{"formula": "AgAl0.367Ga0.633O2", "sg": "R-3m, No. 166", "case": "randomly mixed alloy", "xc": "DFT (r2SCAN)", "average volume per atom [Å³/atom]": 11.6}
{"formula": "V0.367Hg0.633Se", "sg": "F-43m, No. 216", "case": "randomly mixed alloy", "xc": "r²SCAN+rVV10", "average volume per atom [Å³/atom]": 27.1}